formula & system & theory & lanthanum–hydroxide bond length [Å] & min. La–water bond length [Å] & max. lanthanum–water bond length r(La–O_w) [Å] \\
\hline
dication [La(OH)(H2O)7]²⁺ in water & triangular dodecahedron, spin multiplicity 1 & B3LYP-D4/C-PCM with no outer waters & 2.349 & 2.648 & 2.713 \\